cubic diamond (C), Mg_C–N_C center, charge +1, spin 1, about C3v symmetry, nucleus: C with 3 C at 1.48 to 1.49 Å and 1 Mg at 1.87 Å, with the most spin, mean of 3 alike; DD-PBE0 on HSE06 geometries; ¹³C Fermi contact term a 26.5 MHz; ¹³C anisotropic hyperfine parameter b (A∥ = a + 2b) 24.5 MHz; net spin within the atom's Voronoi cell 0.394 electrons
4H-SiC, Be_Si–O_i center, 4H polytype, charge -1, spin 1/2, on the quasi-cubic site of Si, about Cs symmetry, nucleus: C with 3 Si at 1.85 to 1.87 Å and 1 Be at 1.92 Å, 3.06 Å from the atom with the most spin; DD-PBE0 on HSE06 geometries; ¹³C Fermi contact term a 28.8 MHz; ¹³C anisotropic hyperfine parameter b (A∥ = a + 2b) 3.00 MHz; net spin within the atom's Voronoi cell 0.032 electrons